the reaction Mo(PhMe)2(g) + 7 HCHO(g) → Mo(s) + 7 C2H2(g) + 7 CO(g) + 8 H2(g) by ωB97M-V with measured sublimation enthalpies (remark: this method missed its lab check) → reaction enthalpy at 298 K 14.35 eV
reaction Ru(C2H5)Cp(CO)2(g) + 16/3 O3(g) → Ru(s) + 9 CO2(g) + 5 H2(g) by ωB97M-V with measured sublimation enthalpies (remark: this method missed its lab check) → reaction enthalpy at 298 K -44.09 eV